the rhombohedral sodium sulfhydrate (11-20) surface (R3m) (d_slab = 19.9 Å) was studied in DFT-r2SCAN, where its surface energy equals 0.30 J/m².